crystal; space group; system; method; trapping energy [eV]; level below conduction band [eV]; distortion energy [eV]
Sr3ScP3; P21/c; self-trapped electron; r²SCAN+rVV10; 0.07; 0.24; 0.17